{"formula": "orthorhombic antipolar HfO₂ (space group No. 61, Pbca) containing chromium on 12.5% of its cation sites and charge-balancing oxygen vacancies on 3.12% of its O sites", "case": "relaxed lattice parameters and positions (zero stress), one Hf₂₈Cr₄O₆₂ SQS, no configurational averaging", "xc": "DFT (LDA)", "remark": "not checked against measurements", "energy referenced to the polar Pca21 structure [meV per formula unit]": -12.1}
{"formula": "HfO₂ in the antipolar Pbca structure, dual-substituted on the cation sublattice with 6.25% Y and 3.12% Mo", "case": "relaxed lattice parameters and positions (zero stress), one Hf₂₉Y₂MoO₆₄ SQS, no configurational averaging", "xc": "r2SCAN+rVV10", "remark": "not checked against measurements", "energy referenced to the polar Pca21 structure [meV per formula unit]": -18.9}
{"formula": "monoclinic (P21/c) HfO2 with Mg on 6.25% of the cation sites and Mo on 6.25% of the cation sites", "case": "stress-free, one quasi-random Hf28Mg2Mo2O64 cell", "xc": "r2SCAN+rVV10", "remark": "not checked against measurements", "energy referenced to the polar Pca21 structure [meV per formula unit]": -36.8}
{"formula": "antipolar Pbca polymorph of Hf₀.₅Zr₀.₅O₂ containing 6.25% lanthanum in its cation sublattice and 3.12% hydrogen in its anion sublattice", "case": "relaxed lattice parameters and positions (zero stress), one Hf₁₅Zr₁₅La₂O₆₂H₂ SQS, no configurational averaging", "xc": "DFT-PBEsol", "remark": "not checked against measurements", "energy referenced to the polar Pca21 structure [meV per formula unit]": -7.2}
{"formula": "(Sr, Mo) co-doped monoclinic HfO₂ (P21/c) with 6.25% Sr and 6.25% Mo on the cation sites", "case": "relaxed lattice parameters and positions (zero stress), one Hf₂₈Sr₂Mo₂O₆₄ SQS, no configurational averaging", "xc": "r2SCAN+rVV10", "remark": "not checked against measurements", "energy referenced to the polar Pca21 structure [meV per formula unit]": -21.4}
{"formula": "antipolar orthorhombic (Pbca) ZrO2 with Sr on 3.12% of the cation sites and Nb on 6.25% of the cation sites", "case": "stress-free, one quasi-random Zr29Nb2SrO64 cell", "xc": "DFT-PBEsol", "remark": "not checked against measurements", "energy referenced to the polar Pca21 structure [meV per formula unit]": -11.9}
{"formula": "monoclinic (P21/c) ZrO₂ with Y on 12.5% and Ge on 6.25% of cation sites and compensating vacancies on 3.12% of O sites", "case": "relaxed lattice parameters and positions (zero stress), one Zr₂₆Y₄Ge₂O₆₂ SQS, no configurational averaging", "xc": "r2SCAN+rVV10", "remark": "not checked against measurements; the polar phase is strongly distorted", "energy referenced to the polar Pca21 structure [meV per formula unit]": 3.9}
{"formula": "HfO₂ in the antipolar Pbca structure, dual-substituted on the cation sublattice with 6.25% Mg and 12.5% Nb", "case": "relaxed lattice parameters and positions (zero stress), one Hf₂₆Nb₄Mg₂O₆₄ SQS, no configurational averaging", "xc": "DFT-PBEsol", "remark": "not checked against measurements", "energy referenced to the polar Pca21 structure [meV per formula unit]": -10.8}
{"formula": "Hf₀.₇₅Zr₀.₂₅O₂ + 6.25 at.% Ge (cation basis), orthorhombic Pbca, antipolar", "case": "relaxed lattice parameters and positions (zero stress), one Hf₂₃Zr₇Ge₂O₆₄ SQS, no configurational averaging", "xc": "r2SCAN+rVV10", "remark": "not checked against measurements", "energy referenced to the polar Pca21 structure [meV per formula unit]": 4.9}
{"formula": "non-polar orthorhombic (Pbcn) HfO2 with Al on 6.25% of the cation sites and V on 6.25% of the cation sites", "case": "stress-free, one quasi-random Hf28Al2V2O64 cell", "xc": "HSE06 on r2SCAN+rVV10 geometries", "remark": "not checked against measurements", "energy referenced to the polar Pca21 structure [meV per formula unit]": -42.6}
{"formula": "holmium-doped tetragonal ZrO₂ (space group P42/nmc) with Ho on 12.5% of its cation sites and compensating vacancies on 3.12% of its O sites", "case": "relaxed lattice parameters and positions (zero stress), one Zr₂₈Ho₄O₆₂ SQS, no configurational averaging", "xc": "DFT (LDA)", "remark": "the same calculation in r2SCAN+rVV10 missed its lab check; a more distorted form of the stress-free polar phase is lower", "energy referenced to the polar Pca21 structure [meV per formula unit]": -71.9}
{"formula": "monoclinic (P21/c) Hf₀.₅Zr₀.₅O₂ with Al on 6.25% of cation sites and H on 3.12% of anion sites", "case": "relaxed lattice parameters and positions (zero stress), one Hf₁₅Zr₁₅Al₂O₆₂H₂ SQS, no configurational averaging", "xc": "r2SCAN+rVV10", "remark": "not checked against measurements", "energy referenced to the polar Pca21 structure [meV per formula unit]": -29.4}